formula  space group  system  functional  E_surf [J m⁻²]
Ta11Al4  P42/mnm  (310) surface  r2SCAN  2.59